- rock salt SiC (space group Fm-3m, No. 225): TPSS (remark: doubtful: it includes the strain energy of another functional's geometry) energy relative to the R3m structure 703.3 meV/atom